First-principles data

Compound; Case; Functional; Remark; Silicon-hydrogen distance in the activated complex (bond being broken) [Å]; Modulus of the imaginary harmonic frequency of the transition structure on a rigid slab [cm⁻¹]; net adsorbate charge at the transition state from Bader analysis [e]; ΔZPE‡ (forward) [eV]
Si2H6(a) → SiH3SiH2(a) + H(a) on the Mo(110) surface with a preadsorbed chlorine density of 5.3 atoms/nm²; periodic surface cell of 1.12 square nanometres; rev-vdW-DF2; -; 1.92; 374; -0.77; -0.07
surface step SiHF2(ads) → SiF2(ads) + H(ads) on CsCl-structured RuSi(110) with mixed Ru/Si termination; -; rev-vdW-DF2; -; 3.47; 464; 0.05; -0.09
the reaction SiHBr* → SiBr* + H* on Si-terminated C54-TiSi2(111); -; rev-vdW-DF2; -; 2.32; 440; -0.63; -0.08
reaction SiH2Br* → SiHBr* + H* on Si-terminated ZrSi2(021) (axes c < a < b); -; rev-vdW-DF2; -; 1.78; 355; -0.59; -0.10
the reaction SiHF2* → SiF2* + H* on Co/Si-terminated CoSi2(110); -; rev-vdW-DF2; -; 2.25; 417; -0.05; -0.06
reaction cyclo[CH(SiH)CHCHCHCH]* → cyclo[CH(Si)CHCHCHCH]* + H* on Ni/Si-terminated NiSi(010) (axes b < a < c); -; rev-vdW-DF2; -; 1.77; 776; -1.16; -0.11
loss of one H atom from adsorbed SiH3 to the surface, forming SiH2* and H*, on Si-terminated Mo5Si3(110); -; rev-vdW-DF2; -; 1.83; 157; -0.13; -0.06
the reaction SiHI3* → SiI3* + H* on Si-terminated tetragonal MoSi2(112); -; rev-vdW-DF2; further bonds break past the saddle; 1.64; 191; -0.22; -0.10